Computed values

Calculations on a neutral Si-on-Ge antisite defect in ordered Ge0.1Si0.9 [No. 160] (40-atom simulation cell, Si-rich chemical potentials) with DFT-LDA (remark: doubtful: it includes the strain energy of another functional's geometry) yield an E_form of 0.14 eV.

With r2SCAN meta-GGA, we obtain for a neutral O monovacancy (site 2 of 4) in ordered Na0.5Li0.5I3O8 [No. 81] (24-atom cell, μ_i = μ_i(pure element)) (remark: doubtful: it includes the strain energy of another functional's geometry) an E_form of 1.67 eV.

Calculations on a neutral O monovacancy (next to 6 Ce) in Ce2LaO3 [No. 164] (24-atom cell, μ_i = μ_i(pure element)) with r2SCAN+D3(BJ)-ATM (remark: doubtful: it includes the strain energy of another functional's geometry) yield an E_form of 7.25 eV.

Calculations on a neutral N monovacancy (site 3 of 5) in Ta4Nb2CN5 [No. 6] (24-atom cell, μ_i = μ_i(pure element)) with DFT (PBE) yield an E_form of 3.00 eV.

With PET-OMat-S+D3(BJ) (machine-learned potential), we obtain for a neutral Sc monovacancy (site 2 of 3) in Sc3BiO6 [No. 146] (40-atom cell, μ_i = μ_i(pure element)) an E_form of 10.72 eV.

Calculations on a neutral O monovacancy (site 2 of 2) in ordered Hf0.5Zr0.5GeO4 [No. 5] (24-atom cell, μ_i = μ_i(pure element)) with DFT (PBEsol) (remark: doubtful: it relaxed to a cell whose proportions differ from the given one's by over 8%) yield an E_form of 4.09 eV.

Calculations on a neutral F monovacancy in strontiofluorite (SrF2) (24-atom simulation cell, F-rich chemical potentials) with optB86b-vdW (remark: doubtful: it includes the strain energy of another functional's geometry) yield an E_form of 6.79 eV.

With r2SCAN meta-GGA, we obtain for a neutral O interstitial in HfN [I4/mmm] (under +0.75% of biaxial strain in the (001) plane, 32-atom cell, N-rich) an E_form of -1.07 eV.

Calculations on a neutral Ge-on-Pt antisite defect (next to 2 Ge and 4 Si) in ordered PtGe0.5Si0.5 [No. 51] (32-atom cell, μ_i = μ_i(pure element)) with r2SCAN meta-GGA (remark: doubtful: it includes the strain energy of another functional's geometry) yield an E_form of 4.15 eV.

Calculations on a neutral Sn monovacancy in cubic BaSnO3 [No. 221] (40-atom cell, μ_i = μ_i(pure element)) with RPBE (remark: doubtful: it includes the strain energy of another functional's geometry) yield an E_form of 9.36 eV.

Calculations on a neutral Te-on-Sb antisite defect in alpha-Sb2Te3 (35-atom simulation cell, Sb-rich chemical potentials) with optB88-vdW (remark: doubtful: it includes the strain energy of another functional's geometry) yield an E_form of 1.13 eV.

Calculations on a neutral In monovacancy in CuPt-type In0.5Al0.5P (28-atom cell, μ_i = μ_i(pure element)) with optB88-vdW (remark: doubtful: it includes the strain energy of another functional's geometry) yield an E_form of 3.53 eV.